Calculated properties

Formula  Symmetry  Theory  R(450 nm) [%]  R(550 nm) [%]  R(633 nm) [%]  R(650 nm) [%]
HgRbSb  P6_3/mmc, no. 194  r2SCAN+rVV10  43  41  33  32